CaNiSe2 (No. 63)
functional: r²SCAN
average DOS within approximately ±0.2 eV of the Fermi level: 0.471 states/eV per atom

Cu2CdPbS4 (No. 121), using the Cu2CdGeS4 cell parameters
functional: HISS+SOC
calculated min. direct gap: 0.618 eV

ScHfZr3 (Cm)
functional: r²SCAN
average DOS within approximately ±0.4 eV of the Fermi level: 1.363 states/eV per atom
ω_max(Γ) of the simulation cell: 200.3 cm^-1
ΔE_mix vs. I4/m ScZr4 and I4/m ScHf4: 0.574 meV/atom

bixbyite In2O3 (Ia-3), +1.2% biaxial strain in the (001) plane
functional: GW (G₀W₀@r²SCAN)
calculated band gap: 1.86 eV
experimental value: unstrained In2O3 (bixbyite, Ia-3): band gap = 2.93 eV